First-principles data

As1 Ni1 Se1 in Pmn21, No. 31
functional: HSE06
formation energy: -0.3 eV/atom

MgAu2SnSSe3 in Cm
functional: HSE06
formation energy: -0.5 eV/atom

As3 B2 In4 Sb3 in P3m1, No. 156
functional: HSE06
remark: doubtful: it includes the strain energy of another functional's geometry
formation energy: 0.3 eV/atom

BaPdGa in P-6m2
functional: rSCAN
formation energy: -0.6 eV/atom

Au1 Mg1 Zn2 in P4/mmm, No. 123
functional: vdW-DF-cx
formation energy: -0.2 eV/atom

Au5 La1 in P6/mmm, No. 191
functional: PET-OMat-S (machine-learned potential)
formation energy: -0.5 eV/atom

Fe4 Mg1 V1 in F-43m, No. 216
functional: PBEsol
remark: doubtful
formation energy: 0.0 eV/atom

Ag1 F2 Li1 in P63/mmc, No. 194
functional: RPA@r²SCAN
formation energy: -2.1 eV/atom

GeSe2O8 in C2/m
functional: r²SCAN+D3(BJ)
formation energy: -0.8 eV/atom

La2 S2 Se1 in Immm, No. 71
functional: optB86b-vdW
remark: doubtful: it includes the strain energy of another functional's geometry
formation energy: -2.2 eV/atom

Hg1 Mg5 S3 Se3 in P3m1, No. 156
functional: PET-OMat-S+D3(BJ) (machine-learned potential)
formation energy: -1.1 eV/atom

ordered Zr0.25Ti0.75N in Pmmm, No. 47
functional: PBEsol+SOC
remark: doubtful: it includes the strain energy of another functional's geometry
formation energy: -1.9 eV/atom

Mo3 Ni1 Rh2 in P-6m2, No. 187
functional: RPA@r²SCAN
formation energy: 0.0 eV/atom

Cd2Sn2SSe3 in P3m1
functional: LAK
formation energy: -0.5 eV/atom

K1 S2 Sc1 in P-3m1, No. 164
functional: BEEF-vdW
formation energy: -1.8 eV/atom

ordered Ba0.5Ca0.5Cu2Si2N in Cmmm, No. 65
functional: OFR2
formation energy: -0.5 eV/atom

ordered Cs0.5K0.5MgSb0.25As0.75 in I4mm, No. 107
functional: LDA
formation energy: -0.7 eV/atom

In3GaN3Sb in R3m
functional: MACE-MPA-0 (machine-learned potential)
formation energy: 0.1 eV/atom

N6 Nb1 Ti2 Zr3 in P-3m1, No. 164
functional: r2SCAN
formation energy: -1.8 eV/atom

ordered HgTe0.75Se0.25 in Pm, No. 6
functional: r²SCAN+D3(BJ)
formation energy: -0.2 eV/atom

BeO in P42/mnm
functional: LDA
formation energy: -3.0 eV/atom
lab value: BeO (P63mc): formation enthalpy = -611 kJ/mol, or -3.17 eV/atom (298 K)

Sn2Zn2Se3Te in Cm
functional: PBEsol
formation energy: -0.4 eV/atom

In1 V2 in I4/mmm, No. 139
functional: HSE06
remark: doubtful: it includes the strain energy of another functional's geometry
formation energy: 0.0 eV/atom

ordered Mg1.5Zn0.5Au in Cmmm, No. 65
functional: r2SCAN
formation energy: -0.4 eV/atom